Calculated properties

With PBEsol on HSE06 geometries, we obtain for As on N's site next to Mn on Ga's site in wurtzite GaN (P63mc) (charge +1, spin 3/2, about Cs symmetry, nucleus: Ga with 4 N at 1.94 to 1.99 Å, 3.19 Å from the atom with the most spin, mean of 2 alike) a CQ(⁶⁹Ga) of 11.4 MHz and a net unpaired spin inside the atomic Voronoi polyhedron of 0.005 electrons. With DD-PBE0 on HSE06 geometries, we obtain for the F–Be complex (F_O–Be_Ga) in monoclinic Ga₂O₃ (charge +1, spin 1/2, on the Ga site with 4 O at a mean 1.84 Å and the O site with 3 Ga at a mean 1.91 Å, about C1 symmetry, nucleus: Ga with 4 O at 1.83 to 1.87 Å, 3.25 Å from the atom with the most spin) a CQ(⁶⁹Ga) of 20.4 MHz and a net unpaired spin inside the atomic Voronoi polyhedron of -0.002 electrons.